clean TiN(100) surface, reaction [C6H6N]* + GaCl3 → Cl* + [C6H6N]GaCl2 at a full inhibitor layer of aniline (bound by aniline → C6H6N* + ½ H2; 4.5 per nm²), A = 1.78 nm² per cell by optB88-vdW//r2SCAN+rVV10 (remark: not checked against measurements; an unconfirmed saddle) → apparent activation energy relative to the separated reactants 0.64 eV
a-HfO2 with a surface OH coverage of 6.7 per nm², reaction Hf(NMe2)4 → HfC8H24N4(H)* (in which the surface's O-H bond parts, with what it took from the surface in brackets; Hf(NMe2)4 = tetrakis(dimethylamido)hafnium) at a full inhibitor layer of isopropanol (bound by iPrOH + OH* → C3H7O* + H2O; 5.0 per nm²), A = 1.19 nm² per cell by rev-vdW-DF2//r2SCAN+rVV10 (remark: not checked against measurements; one patch of a glass that a learned potential made) → apparent activation energy relative to the separated reactants 1.56 eV, Ea from the adsorbed state 2.19 eV
pristine Cu(111), reaction Ru(tmm)(CO)3 → C7H5O3Ru* + H* (by C-H scission; Ru(tmm)(CO)3 = tricarbonyl(trimethylenemethane)ruthenium), A = 0.88 nm² per cell by r2SCAN+rVV10 → Bader charge on the reacting C atom in the transition state -0.43 e, Bader charge on the reacting H atom in the transition state -0.11 e
pristine Ru(0001), reaction Ru(EtCp)2 → C14H17Ru* + H* (by C-H scission; Ru(EtCp)2 = bis(ethylcyclopentadienyl)ruthenium) at a full inhibitor layer of (diethylamino)trimethylsilane (bound by SiMe3(NEt2) → SiC7H18N* + ½ H2; 1.9 per nm²), less one molecule per cell,, A = 1.57 nm² per cell by rev-vdW-DF2//r2SCAN+rVV10 (remark: not checked against measurements; the inhibitors move aside, over an unknown barrier) → energy change of reaction from isolated reactants to adsorbed products -1.98 eV
(2×1)-O/W(110) with 1/2 ML of O at 3-fold sites, reaction Ru(tmm)(CO)3 → C7H5O3Ru* + H* (by C-H scission, on the surface's metal atoms; Ru(tmm)(CO)3 = tricarbonyl(trimethylenemethane)ruthenium), A = 1.13 nm² per cell by optB88-vdW//r2SCAN+rVV10 (remark: not checked against measurements) → energy change of reaction from isolated reactants to adsorbed products -0.92 eV
a-SiO2 with a surface OH coverage of 4.1 per nm², bis(ethylcyclopentadienyl)ruthenium adsorbed on a full inhibitor layer of phenylphosphonic acid (bound by PhPO3H2 + OH* → PC6H6O3* + H2O; 3.4 per nm²), less one molecule per cell,, lateral cell area 1.45 nm², under 10 Pa of gas by transition-state theory on ωB97M-V//r2SCAN+rVV10 (remark: not checked against measurements; one patch of a glass that a learned potential made; the slab has a lower form; with estimated vibrations) → lg θeq for molecular adsorption at 250 °C, with no reactions considered -6.7
β-Si3N4(0001) with 6.0 OH and 6.0 NH per nm², carrying the product of O-H* + Ru(cymene)(chd) → O-Ru(cymene)(chd·H)*, reaction Ru(cymene)(chd·H)* + H2 → RuH(cymene)* + chd·H2, lateral cell area 1.50 nm², under 10 Pa of gas by transition-state theory on r2SCAN+rVV10 (remark: not checked against measurements; the slab has a lower form) → Arrhenius activation energy for product desorption into the gas phase at 250 °C 0.40 eV, log10 of the product desorption prefactor in s⁻¹ (250 °C) 16.5, log10 k in s⁻¹ for the product desorption step at 250 °C 12.7
a-Al2O3 with a surface OH coverage of 7.2 per nm², reaction [C8H18O3P]* + Mo(CO)6 → [C8H18O3P]Mo(CO)5* + CO at a full inhibitor layer of octylphosphonic acid (bound by OctPO3H2 → OctPO3H2*; 4.5 per nm²), less one molecule per cell,, lateral cell area 1.11 nm², under 10 Pa of gas by transition-state theory on optB88-vdW//r2SCAN+rVV10 (remark: not checked against measurements; one patch of a glass that a learned potential made; the reference layer relaxed to a lower form; the slab has a lower form; with estimated vibrations) → base-10 logarithm of the per-site net rate in s⁻¹ at 150 °C, assuming no competing reactions -13.0, base-10 logarithm of the per-site net rate in s⁻¹ at 250 °C, assuming no competing reactions -10.6, base-10 logarithm of the per-site net rate in s⁻¹ at 350 °C, assuming no competing reactions -8.9